First-principles data

| formula | space group | case | theory | E_strain [meV atom⁻¹] | axial stress under uniaxial loading (tensile positive) [GPa] |
|---|---|---|---|---|---|
| La3AuN3 | P4/mmm | uniaxial strain ε = +1.5% along [100] | PET-OMAD-S (machine-learned potential) | 1.544 | 1.780 |